DFT results

At the HSE06 on r2SCAN geometries level, an O atom (bonded to 2 In and 1 Ga; to 2 In and 1 Zn without the defect; 2.35 Å from the defect) at an O vacancy holding one H (charge +1; as H on metal; the missing O was bonded to 2 In and 1 Ga; nearest metals Ga at 1.9 Å, In at 2.4 Å, In at 2.9 Å, Zn at 3.3 Å and Zn at 4.0 Å) in low-density a-InGaZnO4 model with ρ = 4.75 g·cm⁻³ (remark: such values missed their lab check; a learned potential made the glass) shows a quadrupole coupling C_Q of ¹⁷O of 5.99 MHz.